First-principles data

formula & system & theory & remark & result \\
\hline
C11b WSi2 with Mo substituted on W sites at the (112)[1-10] symmetric tilt grain boundary & replacing W at the most compressed boundary site, coverage of one solute atom per 0.82 nm² & r2SCAN & not checked against measurements & segregation energy from a substitutional site in bulk WSi2 (negative if bound) -0.01 eV \\
Cl in place of W at the WSi2(110) (tetragonal) / TiN(111) (N-terminated) coincidence interface & areal solute density 1/0.71 nm⁻², commensurate 4:9 surface cells, θ = 0.2°, ε(TiN) = 1.2%, 0.4% & r2SCAN & not checked against measurements; an idealized interface, with no sites tried inside the TiN; the solute relaxes over 1 Å off that site & segregation energy from a substitutional site in bulk WSi2 (negative if bound) (most stable site) -4.91 eV \\
Cl substituting for W at the coincidence interface of tetragonal WSi2(110) with Si-terminated 3C-SiC(111) & one solute atom per 0.71 nm², matched at 4:9 surface cells, rotated by 0.2°, SiC strained by -1.7% and -2.5% & PBEsol & not checked against measurements; an idealized interface, with no sites tried inside the SiC; the solute relaxes over 1 Å off that site & segregation energy from a substitutional site in bulk WSi2 (negative if bound) (most stable site) -3.37 eV \\